Simulation summary

## InGaAl2P4 (Cm), (010) surface, 4.0 Å film
DFT-PBE results
calculated direct band gap: 2.216 eV